Calculated properties

1. BaLaBi (I4/mmm, No. 139), (100) surface, 4.9-Å-thick slab: r²SCAN ⟨dNN⟩ 3.384 Å, film thickness measured between the outermost atomic centers 3.901 Å, min. internuclear distance 3.288 Å